DFT results

Crystal; Space group; Case; Method; Remark; Result
Cu_Al at the Σ5 (210)[001] STGB of CsCl-type RuAl; -; solute coverage of one atom per 1.19 nm²; RPBE; not checked against measurements; Rice-Wang strengthening energy per solute atom (positive = strengthening, negative = embrittling), solute left at its as-cleaved site 0.31 eV
H-transfer step from adsorbed CH₃CHCH₂ to the Pt(111) surface, CH₃CHCH₂* → CH₂CHCH₂* + H*; -; -; optB88-vdW//rev-vdW-DF2; the same calculation in rev-vdW-DF2 missed its lab check; "activation barrier relative to the adsorbed reactant 0.88 eV; apparent activation energy relative to the gas-phase reactant -0.60 eV"
bare Cu2O(111); -; "C atom (in C4H10Al; bonded to 2 H, C and Al; one of 2 alike) of reacted AlEt3 (split into C4H10Al (on Cu and O) and C2H5O (with O from the slab, with no bond to the surface)), coverage 0.81 per nm²"; r2SCAN+rVV10; "another termination may be more stable; the surface is metastable, as it has a lower form; other products may be lower"; "bond distance R(C–H) 1.10 Å; d_C-C 1.54 Å; bond distance R(C–Al) 2.00 Å; height relative to the topmost heavy atom of the surface before adsorption 2.3 Å"
HfZrO₄; No. 7; W_Hf-Hᵢ associate, C1-symmetric defect in the +1 charge state, polar orthorhombic host with alternating hafnium and zirconium (001) planes; r²SCAN; -; "d(H–O) at the defect 0.974 Å; H···O distance from the defect H atom to the nearest acceptor it points toward 2.018 Å; total spin magnetic moment 2 μ_B"
Sc at the Cu/TiN coincidence phase boundary with (111) planes facing each other and N-terminated TiN; -; solute coverage 1 atom per 0.66 nm², 4:3 coincidence cell, 30° rotation, TiN strained -2.4% and -2.4%; RPBE; "not checked against measurements; an idealized interface, with no sites tried inside the TiN; the two sides sheared, so it depends on the coverage"; impurity segregation energy from substitutional solution in bulk copper, energetically most favourable site (negative if bound) -2.51 eV
Si₂H₆ on clean GaN(10-10); -; coverage 1.01 per nm², reacted: split into Si2H4 (on N) and 2 × H (on Ga), 2 Si-H bonds opened; RPBE-D3//r2SCAN+rVV10; "not checked against measurements; other products may be lower"; energy change on reactive adsorption of the gas-phase molecule (negative if exothermic) -3.84 eV
rutile GeO₂; No. 136; Ni_Ge, charge -1, spin 1/2, about D2h symmetry, nucleus: Ge with 6 O at 1.87 to 1.94 Å, 3.4 Å from the atom with the most spin, mean of 4 alike; HSE; -; "⁷³Ge NQCC (eQV_zz/h) 14.9 MHz; EFG asymmetry parameter η 0.40; net unpaired spin inside the atomic Voronoi polyhedron 0.001 electrons"
MoP; No. 187; vacancy-mediated migration of silicon, Mo-substitutional, in a pair with V_Mo, rich limits at Δμi = 0 or zero vacancy formation energy, whichever is reached first, without other compounds; PBEsol on r2SCAN geometries; "the same calculation in r2SCAN missed its lab check; a structure wasn't relaxed in its final electronic state; diffusion in real samples may be far faster"; "Mo-rich activation energy for diffusion via equilibrium vacancies 5.62 eV; P-rich activation energy for diffusion via equilibrium vacancies 4.09 eV"
a-Ga-Zn-O (cation ratio Ga:Zn = 1:5); -; "O atom (bonded to 1 Ga and 2 Zn; 2.73 Å from the defect) at interstitial H (charge +1; as a hydroxyl; nearest metals Zn at 2.5 Å, Ga at 2.5 Å, Zn at 2.5 Å, Zn at 2.6 Å and Zn at 2.7 Å)"; r²SCAN; "not checked against measurements; a learned potential made the glass; without the cell's charged background, about 0.2 eV higher per unit of positive charge; with the core hole its sign may differ"; "initial-state O 1s core-level binding energy shift relative to the O average in the defect-free film -0.53 eV; initial-state O 1s core-level binding energy shift relative to the same atom in the defect-free structure -0.12 eV"
Al(CH3)2Cl adsorbed on Al-terminated γ-TiAl(110) precovered with 3.7 CH3CH(CH3)O per nm²; -; slab cell with a surface area of 1.37 nm²; rev-vdW-DF2; "this method missed its lab check on clean surfaces; an adsorbed state may be short-lived; the search may have missed a lower arrangement of the layer"; adsorption energy, with more negative values meaning stronger binding -0.47 eV
post-reactive complex in the gas-phase reaction of MoH(O)₂I with H₂ to give MoH₂(O)₂ and HI; -; calculated as a singlet; r2SCAN-D4//ωB97X-D3(BJ); not checked against measurements; relative enthalpy at 298 K (vs. separated reactants) 101.4 kJ mol⁻¹
a-Ga-Zn-O (cation ratio Ga:Zn = 1:2); -; "H atom (neighbours Zn at 1.64 Å (which has 2 O), Zn at 1.82 Å (3 O); nearest O at 2.62 and 2.69 Å) at an O vacancy holding one H (charge 0; as H on metal; the missing O was bonded to 4 Zn; nearest metals Zn at 1.5 Å, Zn at 1.6 Å, Zn at 1.8 Å, Zn at 2.4 Å and Zn at 3.5 Å)"; HSE06 on r2SCAN geometries; "a learned potential made the glass; this form is never the stable one in HSE06"; s-projected atomic spin population (PAW sphere) 0.072 electrons